r2SCAN meta-GGA predicts that CsK3F4 [Pm-3m] has a calculated density of 3.15 g/cc and a cohesive energy of 3.70 eV per atom.

DFT (PBEsol) predicts that La on 1-plane MgS on GaP(110) has a midgap state density (log10) of 13.96 per eV and cm² and an index of interface behavior S of 0.37.

VASP (PBE) predicts that palladium homoepitaxy on the (100) surface at a growth temperature of 390 K and a growth rate of 0.3 ML/s has a terrace migration energy E_m of 0.737 eV, a downward interlayer diffusion barrier of 0.901 eV, a log10(island count per cm2) of 12.94, a bare area fraction of the seed at θ = 1 ML of 29.8 % and a fraction of atoms that exchange places with seed atoms of 0.0 %.

VASP (PBEsol with hybrid band edges) gives BAs doped to 10^18.84 cm⁻³ with beryllium, grown at 900 °C in 10^−3 bar of hydrogen with the anion chemical potential a fraction 0.15 of the way from the anion-poor to the anion-rich limit, and subsequently annealed at 900 °C (remark: an upper limit) a log10 of the compensating charge density in e/cm³ of 12.

r2SCAN meta-GGA gives BaMgPd [P4/nmm, #129] a heat of formation of -0.5 eV per atom.

r2SCAN meta-GGA predicts that Sn2TaO4Cl [P4/mmm, #123] has an average volume per atom of 15 Å³ per atom.

Our DFT code (PBE) predicts that NbN/AlN (6 ML)/GaN at +0% strain with In in channel plane 4 (remark: planes in order from the GaN) has a sheet carrier density of 16.3 10¹²/cm², a mean height of the potential barrier of 1.63 eV, a buckling of the flattest nitride plane of 0.58 Å, a 2DEG depth z_2DEG of 7.98 Å and a sub-band splitting of 0.993 eV.

DFT (PBE) predicts that a (100)-oriented surface of L12 La3In has a specific surface energy of 0.8 J m-2.

r2SCAN meta-GGA predicts that Ba6Nb2O11 [Cm, #8] has a calculated density of 5.77 g/cc, a ΔE vs. competing phases of 46 meV per atom and a cohesive energy of 6.00 eV per atom. When Ba6Nb2O11 (phase not stated) is measured, the density is 5.98 g/cm³.

r2SCAN+rVV10 predicts that lutetium oxyfluoride [R-3m, #166] has a calculated density of 8.69 g/cc, a ΔE vs. competing phases of 125 meV per atom and a cohesive energy of 6.85 eV per atom.

r2SCAN meta-GGA predicts that RbZn2(SeO3)2(OH) [P-1, #2] has a depth of the in-gap state of the self-trapped hole of 2.04 eV and a self-trapping energy of the hole polaron of 0.66 eV.

HSE06+D3 gives tin disulfide [P42/nmc, #137] an average volume per atom of 25 Å³ per atom.

r2SCAN+rVV10 gives Ba5Al4Si4H6 [R3m, #160] a heat of formation of -0.6 eV per atom.

PET-MAD, by classical dynamics gives Cu6Ga4S9 [Cm, #8] (element: Cu, temperature: 600, vacancies: 0) an E_a for Cu diffusion (perfect crystal, uMLIP-MD) of 0.17 eV.

r2SCAN meta-GGA gives Th3O4Se2 [I4/mmm] a calculated density of 9.57 g/cc, a ΔE vs. competing phases of 4 meV per atom and a cohesive energy of 7.33 eV per atom.

r2SCAN+rVV10 predicts that PdTlPb [F-43m] has an average volume per atom of 24 Å³ per atom.